HfTiO4 in P21/m / LDA (remark: doubtful) / electron effective mass 2.69 electron masses
Li₂CdSiSe₄ in I4̄, (001) biaxial strain, ε = +2.4% / GGA-PBEsol / electron effective mass 0.25 electron masses
MgGeO2 in P4mm / rev-vdW-DF2 / electron effective mass 0.60 electron masses
Sc₄InBN₆ in P3m1 / r²SCAN / electron effective mass 0.32 electron masses
LiNbO₃ in P2₁/c, uniaxially strained by +3% along [010], zero transverse strain / GGA-PBEsol (remark: doubtful) / electron effective mass 5.23 electron masses
W₂Se₃Te, two-dimensional crystal, in-plane εxx = εyy = +3.2% / GGA-PBE / electron effective mass 0.31 electron masses
KN₃ in P4/mmm, constrained to the RbN₃ lattice / GGA-PBEsol / electron effective mass 0.72 electron masses
In₅Ga₃Se₆S₂ in P3m1, uniaxial strain ∥ [0001]: -0.8% / PBE+D3(BJ) / electron effective mass 0.09 electron masses
A-type Y₂O₃ / PBE+SOC / electron effective mass 0.80 electron masses
WMoO₆ in Cmm2, uniaxial strain ∥ [100]: +1% / GGA-PBE (remark: doubtful) / electron effective mass 0.45 electron masses
GaB₄N₅ in R3m / GGA-PBEsol / electron effective mass 0.48 electron masses
K₄MoCO₆ in C2 / r²SCAN / electron effective mass 0.63 electron masses
pyrochlore AgTaO3 in Fd-3m, +1.2% biaxial strain in the (110) plane / GGA-PBE / electron effective mass 0.41 electron masses
SnMgSiGeN4 in Cm / mBJ / electron effective mass 0.71 electron masses
Sr3MgNb2O9 in P-3m1, -0.5% uniaxial strain along [11-20] / GGA-PBE / electron effective mass 0.70 electron masses
Ta3VO10 in Amm2, +3% shear strain between [001] and [100] / GGA-PBEsol (remark: doubtful) / electron effective mass 1.46 electron masses
HfTiSi2O8 in Pmmm, -4.5% biaxial strain in the (010) plane, other dimensions held / GLLB-SC / electron effective mass 0.84 electron masses
Mg₂InAl₃O₈ in Cm / PBEsol+D3(BJ) / electron effective mass 0.34 electron masses
Ga₂AlSb₃ in I4̄m2 / GGA-PBEsol / electron effective mass 0.03 electron masses
LaYO₃ in P3̄m1 / GGA-PBE / electron effective mass 1.09 electron masses
Sr2PbTiO6 in P4mm / GGA-PBEsol / electron effective mass 0.32 electron masses
Cd₄SiS₆ in Cc, shear strain of +5.4% between the [010] and [100] directions / GGA-PBEsol / electron effective mass 0.18 electron masses
Os₂Si₃ in Pbcn, (001) biaxial strain, ε = -1.5% / GGA-PBEsol / electron effective mass 0.28 electron masses
PbCdTe₂ in P3m1 / GGA-PBE (remark: doubtful) / electron effective mass 0.33 electron masses
rock salt NaBr in Fm3̄m, (001) biaxial strain, ε = -1.2% / LAK / electron effective mass 0.33 electron masses
LaLuAl₂O₆ in Imm2 / LDA / electron effective mass 0.88 electron masses
HfWO5 in Pmn21 / RPBE / electron effective mass 0.82 electron masses
Sc₂AlN₃ in Immm / AM05 (remark: doubtful) / electron effective mass 0.30 electron masses
CuGaO₂ in R3̄m, constrained to the CuAlO₂ lattice / WC / electron effective mass 0.49 electron masses
SiGe in R-3m, +1.5% uniaxial strain along [0001] / revPBE / electron effective mass 0.19 electron masses
Hf3ZrSe8 in C2/m, -2% biaxial strain in the (100) plane / r2SCAN+rVV10 (remark: doubtful) / electron effective mass 0.40 electron masses
CsPt₂Se₃ in R3̄m / GGA-PBE / electron effective mass 0.41 electron masses